wurtzite BeTe (P63mc), at 2 GPa / HSE06 hybrid DFT / calculated minimum vertical band gap: 3.646 eV [experiment: BeTe (F-43m) at ambient pressure: smallest direct gap = 4.1 eV (298 K)]
GaAl7N8 (Cmmm), -1% equibiaxial strain in (001) / GGA-PBEsol / calculated minimum vertical band gap: 3.765 eV
Ag2CdGeS3Se (Cm) / HLE16 / calculated minimum vertical band gap: 1.548 eV
Tl2SiCl6 (Fm-3m) / RS-DDH / calculated minimum vertical band gap: 5.600 eV